Calculated properties

With DFT-HSE06, we obtain for beta-As2BaZn2 a theoretical smallest valence-to-conduction band separation at the same k-point of 0.76 eV.
Calculations on the (111) B2 LaZn surface with DFT-PBE yield a workfunction of 2.92 eV.
As measured, LiBiO3 (Pccn) has a band gap of 1.63 eV. Calculations on lithium bismuthate (C2/m) with r²SCAN+rVV10 yield a theoretical bandgap of 1.50 eV.
With DFT-r2SCAN, we obtain for Si: the Si(001) surface with 3 Cl added and 2 Si removed, structure ddb08b a net change in energy since the start of -0.30 eV.
Calculations on the (10-17) sodium lutetium sulfide surface (R-3m) with DFT-r2SCAN yield a γ_surf of 0.58 J/m^2.
Calculations on the (0001) surface of YOCl (R-3m) with band alignment in G0W0 (on r²SCAN's bands) yield a G0W0 ionization potential of 9.60 eV and a G0W0 electron affinity of the most stable surface of 2.88 eV.
With band alignment in G0W0 (on r²SCAN's bands), we obtain for the (001) Ca2Cl2O5Ti2 surface (I4/mmm) a G0W0 ionization potential of 7.79 eV and a G0W0 electron affinity of the most stable surface of 3.82 eV.
With RPBE, we obtain for the (10-12) LaPt2Sn surface (P63/mmc) an energy of carbon adsorption with the revised Perdew–Burke–Ernzerhof (RPBE) functional of 3.19 eV, a ΔE_ads(CH3) at the RPBE level of 0.84 eV and a RPBE ΔΔE_ads (C − CH3) of 2.35 eV.
Calculations on BeO2Zn (Pna21) with r²SCAN+rVV10 yield an electron band mass of 0.40 m_0.
With DFT-r2SCAN, we obtain for the (100) OsPtSi surface (Pnma) a γ_surf of 2.12 J/m^2.
With DFT-HSE06, we obtain for BaO5Os (R32) a theoretical smallest valence-to-conduction band separation at the same k-point of 3.28 eV.
Calculations on C2A (Ima2) with NEVPT2 yield an E(⁴T_2) of Cr³⁺ of 2.21 eV and a position of the Cr³⁺ ⁴T_1(⁴F) absorption band of 3.34 eV.
With DFT-PBE, we obtain for ClN2O4Pa3 (R-3m) a net magnetization of 0.00 μ_B/atom.
Calculations on Si-face 3C-SiC(111) terminated with 2/3 ML CN and 1/3 ML I under −0.5% strain with our DFT code (LDA) (remark: counted from the hydrogen-terminated face) yield an additional surface stress of -5.56 N/m.
With DFT-r2SCAN, we obtain for the (001) surface of BaLaPr2Ni4 (P21/m) (no spin) a γ_surf of 0.28 J/m^2.
With VASP (PBE+U), we obtain for Be in Al14Ga22N36 a trap energy measured from the top of the valence band of 0.7426 eV, a log₁₀ of the hole capture coefficient C_p of -4.45 cm³/s, a luminescence photon energy of 2.31 eV and a radiative capture coefficient C_n of 0.206 10⁻¹³ cm³/s.